DFT results

LuNbO4 in C2/m, (110) surface, 11.3 Å film by HSE12 -> ionization potential 7.93 eV
ordered MoSe$_{1.5}$Te$_{0.5}$ in C2/m, isolated sheet, 1-layer slab by rVV10 (remark: doubtful) -> ionization potential 5.52 eV
InAl2As3 in Pmn21, (100) surface, 12.3 Å film by DFT-LDA -> ionization potential 5.39 eV
NbCoP in Pnma, (010)-oriented surface, 7.1-Å-thick slab by r²SCAN+rVV10 -> ionization potential 4.47 eV
BaSrBiAt in R3m, (11$\bar{2}$0)-oriented surface, 5.0-Å-thick slab by sX-LDA -> ionization potential 3.87 eV
CuAlSe$_2$ in P4$_2$/m, (101)-oriented surface, 4.2-Å-thick slab by DFT (PBEsol) -> ionization potential 5.22 eV
Ta$_3$O$_7$F in Cmmm, (010)-oriented surface, 16.0-Å-thick slab by DFT (PBEsol) -> ionization potential 5.60 eV
Pb$_2$Sn$_2$SeTe$_3$ in R$\bar{3}$m, (10$\bar{1}$0)-oriented surface, 5.1-Å-thick slab by HSE06 hybrid DFT -> ionization potential 4.71 eV
tetragonal BaO$_2$, (100)-oriented surface, 3.8-Å-thick slab by HSE06 hybrid DFT -> ionization potential 4.94 eV
CdZn$_4$S$_4$Se in I$\bar{4}$m2, (100)-oriented surface, 3.9-Å-thick slab by HISS -> ionization potential 6.88 eV
RbNiInCl₆ (11-20) in P312, #149, 9.5 Å thick layer by DFT (PBEsol) -> ionization potential 6.25 eV
ScSbSeTe$_2$ in C2/m, isolated sheet, 2-layer stack by HSE06+D3 -> ionization potential 5.52 eV